DFT results

- CuF4Pt in Immm: DFT (PBEsol) (remark: doubtful) crystal density 7.122 g/cc
- hexagonal C40 titanium disilicide, +1.5% uniaxial strain along [1-100], other dimensions held: DFT (r2SCAN) mean nearest-neighbour distance 2.568 Å, shortest Ti–neighbor distance in the first coordination shell 2.588 Å, largest Ti–ligand distance in the first coordination shell 2.802 Å
- AgIrRu4 in P3m1: PBEsol+SOC density of electronic states g(E) within roughly 0.2 eV on either side of the Fermi level 0.884 states/eV per atom
- Co3Hf2Si in P6_3/mmc: MACE-MPA-0 (machine-learned potential) lowest zone-center optical phonon frequency (negative if imaginary) 71.36 cm⁻¹